Calculated properties

With r2SCAN meta-GGA, we obtain for β-Ga$_2$O$_3$ (C2/m) containing Tl_Ga defects at 6.3×10²⁰ cm⁻³ (1.67% of all Ga sites) (neutral dopants in a periodic supercell, site with 6 O neighbours, lattice fixed at the undoped host's r2SCAN values, site symmetry m) (remark: not checked against measurements; another form is close in energy, and other methods may prefer it) a mean nearest-neighbor distance of Tl of 2.214 Å, a shortest nearest-neighbor distance of Tl of 2.139 Å, a longest nearest-neighbor distance of Tl of 2.295 Å, a displacement of Tl from the lattice site of 0.12 Å, a mean nearest-neighbor distance of the replaced atom in the undoped host of 1.998 Å and a mean linear lattice strain if the cell were freed of 0.256 %.
Calculations on the F-43m SiGe host with thallium incorporated at 1.56% of the silicon lattice positions (3.7×10²⁰ cm⁻³) (neutral dopants periodically arranged in the ordered alloy, cell fixed to the undoped r2SCAN one, site point group -43m) with r2SCAN meta-GGA (remark: not checked against measurements) yield a mean nearest-neighbor distance of Tl of 2.577 Å, a displacement of Tl from the lattice site of 0.00 Å and a mean nearest-neighbor distance of the replaced atom in the undoped host of 2.402 Å.
With r2SCAN meta-GGA, we obtain for Tl-substituted 4H-SiC (P63mc, 6.25% of C atoms replaced, dopant density 3.0×10²¹ cm⁻³) (periodic neutral dopants, site beside 4 Si (hexagonal), r2SCAN lattice of the undoped material, dopant site symmetry 3m) (remark: not checked against measurements; the structure may be peculiar to so small a cell; another form is close in energy, and other methods may prefer it) a mean nearest-neighbor distance of Tl of 2.361 Å, a shortest nearest-neighbor distance of Tl of 2.302 Å, a longest nearest-neighbor distance of Tl of 2.380 Å, a displacement of Tl from the lattice site of 0.02 Å, a mean nearest-neighbor distance of the replaced atom in the undoped host of 1.886 Å and a mean linear lattice strain if the cell were freed of 2.246 %.